Simulation summary

Y2Au3Al4Sn (P-4m2), neutral Al-on-Y antisite, 40-atom cell, from the pure elements | r2SCAN+SOC | formation enthalpy 3.65 eV